Relaxed structures from a DFT study of Mn on Ge's site at the perfect screw dislocation in Ge (Fd-3m)

They can include metastable forms and reference structures, such as a clean host or a free molecule. Learned potentials proposed many of the starting structures, and made any amorphous part.

The defect in the dipole's cell (Ge575Mn, net moment 3 μB), relaxed in r2SCAN:
576
Lattice="21.2816 -19.7002 2.0054 20.7081 19.7002 -2.014 0 0 16.0607" pbc="T T T"
Ge 30.179 10.264 -1.014
Ge 27.843 9.5 -0.792
Ge 13.869 6.905 -0.655
Ge 13.871 9.364 -0.72
Ge 25.529 6.23 -0.597
Ge 16.189 10.208 -0.583
Ge 23.18 10.283 -0.576
Ge 25.488 13.593 -0.614
Ge 18.561 6.139 -0.488
Ge 20.875 6.983 -0.482
Ge 20.86 9.443 -0.527
Ge 16.184 12.669 -0.548
Ge 23.169 12.746 -0.52
Ge 18.499 13.509 -0.475
Ge 18.598 3.681 -0.338
Ge 18.471 15.967 -0.338
Ge 20.778 16.821 -0.317
Ge 20.71 19.277 -0.058
Ge 16.46 0.383 -0.021
Ge 23.406 0.438 0.022
Ge 40.801 0.402 0.002
Ge 14.201 -0.47 0.057
Ge 5.835 0.471 0.085
Ge 30.041 0.581 0.193
Ge 25.746 -3.655 0.444
Ge 14.123 -2.933 0.379
Ge 5.713 2.919 0.375
Ge 36.069 3.629 0.39
Ge 33.752 2.765 0.508
Ge 28.027 -2.721 0.625
Ge 8.047 3.668 0.633
Ge 11.832 -6.288 0.745
Ge 11.842 -3.869 0.669
Ge 8.046 6.147 0.739
Ge 30.456 -6.969 0.884
Ge 31.37 6.997 0.859
Ge 31.371 9.453 0.941
Ge 30.46 -9.439 0.961
Ge 10.358 9.42 1.019
Ge 9.477 -6.977 1.078
Ge 10.361 6.952 1.097
Ge 32.767 -6.158 1.236
Ge 29.001 3.922 1.244
Ge 29.022 6.326 1.183
Ge 12.694 10.197 1.24
Ge 32.757 -3.675 1.34
Ge 26.68 10.293 1.274
Ge 26.676 12.762 1.34
Ge 7.065 -2.773 1.436
Ge 12.759 2.801 1.41
Ge 26.779 2.87 1.414
Ge 15.055 6.109 1.401
Ge 24.369 7.001 1.44
Ge 17.363 9.403 1.441
Ge 24.357 9.465 1.414
Ge 15.007 13.487 1.446
Ge 22.051 6.163 1.53
Ge 17.375 6.944 1.492
Ge 19.681 10.244 1.48
Ge 19.667 12.702 1.526
Ge 21.982 13.545 1.512
Ge 4.749 -3.639 1.558
Ge 35.092 -2.931 1.59
Ge 15.078 3.647 1.554
Ge 10.761 -0.564 1.678
Ge 19.778 2.859 1.704
Ge 22.087 3.702 1.671
Ge 21.948 16.003 1.659
Ge 34.949 -0.483 1.88
Ge 17.562 -0.449 2.045
Ge 2.285 0.438 1.986
Ge 12.979 0.373 1.97
Ge 19.868 0.405 1.996
Ge 37.277 0.375 1.986
Ge 24.659 -0.37 2.085
Ge 6.975 -0.339 2.115
Mn 26.988 0.491 2.066
Ge 20.034 -16.842 2.271
Ge 22.341 -15.987 2.296
Ge 22.258 -3.692 2.326
Ge 17.606 -2.906 2.288
Ge 37.245 2.824 2.349
Ge 22.317 -13.529 2.434
Ge 19.962 -6.997 2.447
Ge 15.297 -3.748 2.388
Ge 24.566 -2.829 2.394
Ge 4.542 3.738 2.389
Ge 17.655 -12.763 2.473
Ge 24.633 -12.69 2.514
Ge 17.649 -10.3 2.528
Ge 19.968 -9.458 2.488
Ge 15.309 -6.204 2.525
Ge 22.279 -6.153 2.464
Ge 15.333 -13.603 2.561
Ge 24.631 -10.23 2.552
Ge 26.949 -6.931 2.637
Ge 10.629 -2.89 2.615
Ge 32.519 3.627 2.64
Ge 12.995 -9.482 2.73
Ge 26.949 -9.389 2.697
Ge 12.996 -7.034 2.74
Ge 29.296 -3.658 2.725
Ge 29.284 -6.135 2.828
Ge 29.87 0.589 2.824
Ge 9.203 3.007 2.767
Ge 32.534 6.102 2.787
Ge 30.177 10.268 3.008
Ge 9.105 0.597 3.05
Ge 33.974 -7.048 3.239
Ge 8.301 -6.126 3.158
Ge 30.156 2.991 3.167
Ge 11.551 6.115 3.176
Ge 8.317 -3.652 3.281
Ge 11.556 3.644 3.319
Ge 27.855 7.015 3.262
Ge 13.863 9.401 3.301
Ge 27.846 9.478 3.259
Ge 31.594 -2.881 3.37
Ge 25.552 6.141 3.42
Ge 13.874 6.935 3.366
Ge 16.189 10.217 3.432
Ge 23.175 10.273 3.434
Ge 25.483 13.579 3.388
Ge 25.594 3.647 3.494
Ge 18.552 6.131 3.523
Ge 20.87 6.973 3.525
Ge 20.856 9.433 3.483
Ge 16.177 12.676 3.465
Ge 23.166 12.735 3.49
Ge 18.493 13.517 3.541
Ge 36.272 -3.754 3.589
Ge 3.543 -2.837 3.627
Ge 16.273 2.82 3.621
Ge 38.581 -2.911 3.691
Ge 23.265 2.868 3.692
Ge 18.586 3.671 3.668
Ge 18.465 15.977 3.679
Ge 20.771 16.826 3.702
Ge 38.519 -0.453 3.931
Ge 27.758 -0.639 4.034
Ge 3.377 -0.393 3.982
Ge 21.044 -0.43 4.023
Ge 16.323 0.374 3.995
Ge 23.345 0.412 3.985
Ge 33.859 0.372 3.992
Ge 40.824 0.4 3.986
Ge 20.687 19.279 3.982
Ge 14.001 -0.486 4.104
Ge 5.636 0.458 4.066
Ge 23.518 -16.809 4.275
Ge 18.854 -16.031 4.314
Ge 18.769 -3.733 4.313
Ge 21.077 -2.883 4.294
Ge 31.593 -0.538 4.272
Ge 18.792 -6.191 4.447
Ge 14.118 -2.935 4.392
Ge 5.712 2.921 4.392
Ge 36.05 3.642 4.418
Ge 18.827 -13.57 4.459
Ge 25.806 -13.506 4.525
Ge 21.144 -12.727 4.453
Ge 21.136 -10.267 4.499
Ge 23.455 -9.432 4.546
Ge 16.477 -7.03 4.52
Ge 23.445 -6.972 4.499
Ge 25.744 -3.687 4.46
Ge 14.157 -12.792 4.617
Ge 16.478 -9.491 4.552
Ge 25.765 -6.146 4.609
Ge 11.784 -3.684 4.645
Ge 33.725 2.803 4.557
Ge 28.128 -12.692 4.703
Ge 14.162 -10.334 4.687
Ge 28.128 -10.235 4.721
Ge 11.784 -6.163 4.747
Ge 28.107 -2.952 4.688
Ge 7.993 3.857 4.69
Ge 8.002 6.276 4.771
Ge 30.462 -6.988 4.91
Ge 31.353 6.947 4.868
Ge 30.457 -9.45 4.975
Ge 10.364 9.427 5.038
Ge 31.355 9.415 4.951
Ge 9.468 -6.965 5.105
Ge 10.357 6.966 5.107
Ge 32.814 -6.29 5.233
Ge 29.041 6.137 5.223
Ge 32.824 -3.867 5.304
Ge 29.04 3.653 5.321
Ge 12.692 10.213 5.286
Ge 26.662 10.313 5.285
Ge 7.074 -2.816 5.418
Ge 15.052 6.093 5.413
Ge 24.366 6.978 5.435
Ge 24.354 9.45 5.415
Ge 26.658 12.77 5.358
Ge 12.768 2.764 5.456
Ge 22.045 6.161 5.538
Ge 17.373 6.938 5.506
Ge 17.362 9.401 5.454
Ge 19.682 10.242 5.491
Ge 19.67 12.703 5.535
Ge 15.011 13.488 5.47
Ge 21.988 13.549 5.522
Ge 4.754 -3.661 5.559
Ge 35.1 -2.935 5.598
Ge 26.716 2.876 5.565
Ge 15.086 3.625 5.572
Ge 9.074 0.55 5.694
Ge 19.769 2.855 5.708
Ge 22.08 3.701 5.672
Ge 21.957 16.01 5.669
Ge 35.126 -0.471 5.895
Ge 17.556 -0.456 6.004
Ge 6.856 -0.388 5.98
Ge 19.846 0.4 5.971
Ge 26.813 0.434 5.992
Ge 37.4 0.375 5.988
Ge 24.49 -0.4 6.05
Ge 12.861 0.329 6.132
Ge 2.281 0.435 6.052
Ge 20.039 -16.846 6.28
Ge 22.347 -15.998 6.306
Ge 22.25 -3.697 6.34
Ge 17.593 -2.91 6.292
Ge 37.264 2.819 6.35
Ge 22.322 -13.539 6.448
Ge 15.287 -3.759 6.406
Ge 24.563 -2.849 6.402
Ge 4.539 3.736 6.402
Ge 17.651 -12.759 6.492
Ge 24.638 -12.7 6.531
Ge 17.647 -10.299 6.546
Ge 19.965 -9.458 6.507
Ge 19.957 -6.999 6.467
Ge 15.303 -6.217 6.532
Ge 22.273 -6.157 6.482
Ge 15.331 -13.597 6.589
Ge 24.629 -10.243 6.569
Ge 9.205 2.873 6.636
Ge 12.978 -9.497 6.714
Ge 26.956 -9.436 6.71
Ge 12.98 -7.036 6.703
Ge 26.947 -6.975 6.656
Ge 32.498 3.64 6.697
Ge 29.298 -3.743 6.786
Ge 10.63 -3.018 6.779
Ge 32.519 6.115 6.818
Ge 29.28 -6.193 6.873
Ge 31.675 -0.616 6.941
Ge 30.173 10.252 7.016
Ge 10.732 -0.61 7.066
Ge 8.279 -6.125 7.183
Ge 31.634 -3.029 7.242
Ge 11.53 6.112 7.187
Ge 27.836 7.024 7.229
Ge 27.839 9.476 7.242
Ge 33.972 -7.029 7.304
Ge 8.277 -3.656 7.328
Ge 11.516 3.636 7.305
Ge 13.871 9.365 7.311
Ge 30.189 2.873 7.361
Ge 25.527 6.179 7.443
Ge 13.87 6.905 7.375
Ge 16.188 10.208 7.447
Ge 23.181 10.275 7.441
Ge 25.488 13.591 7.414
Ge 18.56 6.137 7.537
Ge 20.877 6.979 7.539
Ge 20.861 9.439 7.497
Ge 16.182 12.67 7.481
Ge 23.169 12.741 7.502
Ge 36.272 -3.754 7.601
Ge 3.563 -2.84 7.632
Ge 16.29 2.827 7.645
Ge 25.54 3.717 7.568
Ge 18.498 13.509 7.554
Ge 38.576 -2.909 7.715
Ge 23.23 2.884 7.709
Ge 18.597 3.679 7.684
Ge 18.47 15.968 7.691
Ge 20.777 16.823 7.712
Ge 33.819 0.321 7.866
Ge 38.507 -0.455 7.985
Ge 3.515 -0.392 8.004
Ge 20.973 -0.426 8.03
Ge 16.46 0.381 8
Ge 23.266 0.43 7.992
Ge 40.795 0.404 8.021
Ge 20.705 19.278 7.965
Ge 14.2 -0.472 8.081
Ge 27.845 -0.407 8.09
Ge 5.835 0.47 8.115
Ge 23.511 -16.808 8.301
Ge 18.863 -16.024 8.322
Ge 18.757 -3.729 8.324
Ge 21.063 -2.88 8.305
Ge 30.053 0.554 8.333
Ge 14.119 -2.936 8.408
Ge 5.714 2.919 8.406
Ge 36.065 3.623 8.42
Ge 18.834 -13.567 8.47
Ge 21.149 -12.724 8.463
Ge 21.14 -10.266 8.512
Ge 16.465 -7.031 8.538
Ge 23.448 -6.968 8.513
Ge 18.78 -6.188 8.462
Ge 25.747 -3.676 8.47
Ge 33.749 2.758 8.54
Ge 25.808 -13.507 8.551
Ge 14.144 -12.775 8.638
Ge 16.471 -9.49 8.569
Ge 23.457 -9.427 8.559
Ge 25.768 -6.137 8.615
Ge 28.066 -2.835 8.641
Ge 14.144 -10.306 8.702
Ge 11.84 -3.874 8.698
Ge 8.049 3.667 8.665
Ge 28.122 -12.674 8.772
Ge 28.126 -10.223 8.772
Ge 11.828 -6.294 8.775
Ge 8.047 6.145 8.773
Ge 30.47 -7 8.941
Ge 31.349 6.974 8.896
Ge 30.466 -9.46 9.006
Ge 31.359 9.435 8.973
Ge 9.474 -6.987 9.108
Ge 10.362 6.949 9.136
Ge 10.361 9.417 9.065
Ge 28.996 6.281 9.227
Ge 32.779 -6.174 9.268
Ge 28.985 3.861 9.305
Ge 12.697 10.193 9.275
Ge 26.678 10.293 9.3
Ge 32.782 -3.694 9.37
Ge 12.762 2.8 9.441
Ge 15.057 6.109 9.432
Ge 24.352 9.472 9.434
Ge 26.676 12.761 9.367
Ge 7.065 -2.774 9.466
Ge 17.378 6.942 9.521
Ge 24.359 7.012 9.458
Ge 17.364 9.402 9.47
Ge 19.683 10.242 9.507
Ge 15.01 13.485 9.48
Ge 21.982 13.544 9.536
Ge 4.748 -3.64 9.587
Ge 35.109 -2.936 9.619
Ge 26.707 2.918 9.589
Ge 15.082 3.646 9.585
Ge 22.044 6.169 9.559
Ge 19.667 12.702 9.554
Ge 10.766 -0.565 9.71
Ge 19.764 2.858 9.732
Ge 22.069 3.709 9.701
Ge 21.947 16.003 9.686
Ge 34.976 -0.486 9.893
Ge 2.282 0.439 10.013
Ge 12.986 0.372 10.002
Ge 19.835 0.405 10.027
Ge 37.295 0.376 10.004
Ge 26.623 0.46 9.971
Ge 17.54 -0.453 10.076
Ge 24.37 -0.401 10.054
Ge 6.975 -0.341 10.145
Ge 20.033 -16.841 10.298
Ge 22.34 -15.986 10.324
Ge 17.598 -2.91 10.318
Ge 15.291 -3.753 10.418
Ge 22.235 -3.701 10.35
Ge 24.54 -2.847 10.404
Ge 37.253 2.825 10.375
Ge 4.542 3.739 10.419
Ge 22.317 -13.528 10.464
Ge 17.653 -12.766 10.504
Ge 24.633 -12.689 10.545
Ge 19.964 -9.462 10.519
Ge 19.954 -7.002 10.477
Ge 22.268 -6.159 10.492
Ge 15.331 -13.607 10.592
Ge 17.646 -10.304 10.559
Ge 24.632 -10.228 10.583
Ge 15.302 -6.21 10.556
Ge 10.63 -2.891 10.645
Ge 26.949 -9.385 10.729
Ge 26.954 -6.927 10.671
Ge 32.546 3.647 10.675
Ge 12.985 -9.494 10.761
Ge 12.989 -7.044 10.77
Ge 29.309 -3.658 10.764
Ge 9.205 3.005 10.799
Ge 32.545 6.116 10.822
Ge 29.291 -6.132 10.869
Ge 30.102 0.606 10.959
Ge 30.177 10.273 11.038
Ge 9.107 0.595 11.081
Ge 8.301 -6.127 11.187
Ge 30.196 3.017 11.229
Ge 11.554 6.111 11.21
Ge 33.979 -7.053 11.276
Ge 8.318 -3.652 11.31
Ge 27.845 7.031 11.295
Ge 13.866 9.4 11.336
Ge 27.846 9.489 11.287
Ge 31.623 -2.894 11.392
Ge 11.558 3.64 11.352
Ge 13.877 6.933 11.399
Ge 25.483 13.582 11.415
Ge 25.522 6.215 11.464
Ge 20.856 9.436 11.514
Ge 16.192 10.215 11.464
Ge 23.173 10.282 11.459
Ge 16.179 12.674 11.499
Ge 23.164 12.741 11.516
Ge 36.276 -3.757 11.625
Ge 25.535 3.761 11.576
Ge 18.553 6.131 11.555
Ge 20.869 6.976 11.559
Ge 18.494 13.516 11.572
Ge 38.584 -2.911 11.724
Ge 3.542 -2.836 11.656
Ge 16.274 2.82 11.655
Ge 23.237 2.897 11.732
Ge 18.587 3.671 11.704
Ge 18.465 15.977 11.713
Ge 20.772 16.824 11.734
Ge 27.98 -0.342 11.888
Ge 38.527 -0.453 11.958
Ge 3.373 -0.392 12.01
Ge 16.33 0.375 12.039
Ge 23.276 0.444 12.038
Ge 33.969 0.378 12.029
Ge 40.829 0.402 12.015
Ge 20.686 19.278 12.015
Ge 14.006 -0.486 12.142
Ge 21.001 -0.419 12.065
Ge 5.634 0.458 12.095
Ge 23.517 -16.808 12.304
Ge 18.859 -16.028 12.342
Ge 18.768 -3.729 12.344
Ge 21.073 -2.875 12.325
Ge 31.758 -0.568 12.314
Ge 14.12 -2.934 12.425
Ge 5.712 2.921 12.422
Ge 36.069 3.65 12.448
Ge 18.832 -13.567 12.489
Ge 21.148 -12.721 12.483
Ge 21.141 -10.259 12.529
Ge 23.454 -6.954 12.526
Ge 18.792 -6.187 12.478
Ge 25.742 -3.638 12.478
Ge 25.806 -13.504 12.556
Ge 14.166 -12.783 12.648
Ge 16.48 -9.486 12.582
Ge 23.46 -9.417 12.575
Ge 16.478 -7.026 12.551
Ge 25.774 -6.107 12.63
Ge 28.055 -2.767 12.602
Ge 33.752 2.808 12.584
Ge 28.129 -12.689 12.734
Ge 14.165 -10.327 12.718
Ge 11.785 -3.683 12.676
Ge 7.992 3.857 12.719
Ge 28.129 -10.231 12.753
Ge 11.785 -6.162 12.777
Ge 8.002 6.277 12.8
Ge 31.36 6.963 12.897
Ge 30.452 -9.436 13.016
Ge 30.456 -6.967 12.954
Ge 31.36 9.429 12.981
Ge 9.469 -6.961 13.135
Ge 10.357 6.967 13.137
Ge 10.364 9.429 13.068
Ge 32.816 -6.292 13.269
Ge 32.818 -3.872 13.347
Ge 29.044 6.17 13.25
Ge 12.692 10.215 13.319
Ge 26.661 10.327 13.313
Ge 7.075 -2.814 13.447
Ge 29.044 3.694 13.35
Ge 15.055 6.092 13.446
Ge 26.659 12.78 13.386
Ge 12.771 2.761 13.489
Ge 17.375 6.937 13.54
Ge 24.349 7.03 13.476
Ge 17.365 9.4 13.486
Ge 24.345 9.485 13.452
Ge 19.685 10.242 13.524
Ge 15.01 13.488 13.503
Ge 4.755 -3.658 13.587
Ge 35.1 -2.937 13.633
Ge 26.705 2.956 13.582
Ge 15.088 3.625 13.606
Ge 22.042 6.173 13.577
Ge 19.672 12.703 13.567
Ge 21.99 13.547 13.554
Ge 9.073 0.549 13.723
Ge 19.77 2.86 13.749
Ge 22.075 3.712 13.723
Ge 21.959 16.009 13.7
Ge 35.18 -0.473 13.946
Ge 26.799 0.509 13.854
Ge 6.855 -0.387 14.009
Ge 24.504 -0.375 14.048
Ge 19.865 0.408 14.039
Ge 37.438 0.378 14.031
Ge 17.57 -0.45 14.056
Ge 2.28 0.435 14.084
Ge 12.862 0.328 14.167
Ge 20.042 -16.844 14.31
Ge 22.349 -15.994 14.336
Ge 17.6 -2.905 14.328
Ge 15.293 -3.753 14.438
Ge 22.255 -3.683 14.37
Ge 24.565 -2.824 14.429
Ge 37.273 2.823 14.383
Ge 4.538 3.738 14.432
Ge 22.326 -13.534 14.478
Ge 17.66 -12.752 14.522
Ge 19.971 -9.45 14.537
Ge 19.964 -6.99 14.496
Ge 22.28 -6.144 14.509
Ge 15.342 -13.589 14.618
Ge 24.641 -12.691 14.56
Ge 17.653 -10.291 14.575
Ge 24.633 -10.231 14.597
Ge 15.307 -6.211 14.563
Ge 12.983 -9.488 14.744
Ge 26.959 -9.416 14.736
Ge 12.984 -7.028 14.734
Ge 26.95 -6.948 14.676
Ge 9.204 2.873 14.665
Ge 32.521 3.655 14.715
Ge 29.241 -3.603 14.765
Ge 10.631 -3.016 14.809
Ge 32.533 6.129 14.842
Ge 29.258 -6.098 14.886
Ge 31.726 -0.601 14.941
Ge 10.731 -0.608 15.097
Ge 8.281 -6.119 15.212
Ge 11.531 6.109 15.214
Ge 33.97 -7.026 15.341
Ge 31.61 -3.004 15.268
Ge 11.515 3.635 15.333
Ge 27.842 7.056 15.256
Ge 8.279 -3.652 15.358
Ge 30.213 2.922 15.376
Ge 36.267 -3.755 15.638
Ge 25.547 3.787 15.587
Ge 38.574 -2.909 15.75
Ge 3.564 -2.841 15.663
Ge 16.292 2.828 15.68
Ge 23.262 2.889 15.742
Ge 33.845 0.334 15.896
Ge 38.514 -0.456 16.034
Ge 3.515 -0.392 16.035
Ge 27.798 -0.265 15.974
Ge 21.067 -0.406 16.086
Ge 23.511 -16.807 16.331
Ge 21.087 -2.864 16.344
Ge 18.87 -16.02 16.354
Ge 18.775 -3.715 16.357
Ge 18.839 -13.562 16.501
Ge 21.153 -12.719 16.493
Ge 21.144 -10.26 16.542
Ge 23.455 -6.957 16.542
Ge 18.792 -6.177 16.493
Ge 25.809 -13.504 16.579
Ge 16.48 -9.481 16.598
Ge 23.462 -9.418 16.589
Ge 16.475 -7.02 16.568
Ge 25.775 -6.121 16.642
Ge 14.155 -12.763 16.665
Ge 14.152 -10.295 16.731
Ge 28.123 -12.669 16.799
Ge 28.125 -10.215 16.796
